- monoclinic Co3CuAl4 in P2/m: r2SCAN+rVV10 theoretical band gap 0.00 eV